Calculated properties

| Formula | Symmetry | Theory | Electron band mass [m_e] |
|---|---|---|---|
| Hf7Cu4S16 | R3m | r2SCAN meta-GGA | 0.41 |
| EuGa2Se4O12 | P2/m | r2SCAN meta-GGA | 0.66 |
| MnHgBr4 | R-3m | r2SCAN+U+rVV10 | 0.49 |
| AuCs2Cl5 | I4mm | r2SCAN+rVV10 | 3.20 |
| WScF6 | R-3 | r2SCAN+U | 14.00 |
| C14H10Cl2Cu2N4 | P21/c | r2SCAN+rVV10 | 2.00 |
| SrLaCuTe3 | Cmcm | r2SCAN+rVV10 | 0.64 |
| KSrBe2B2O6F | P6_3/m | r2SCAN meta-GGA | 0.55 |
| PtPd3S4 | P4_2/m | r2SCAN meta-GGA | 0.61 |
| lanthanum lutetium oxide (LaLuO3) | R-3 | r2SCAN meta-GGA | 0.70 |
| B2TeO5 | C2/c | r2SCAN+rVV10 | 3.00 |
| Sr2PbMnCl8 | P2/m | r2SCAN+U+rVV10 | 1.40 |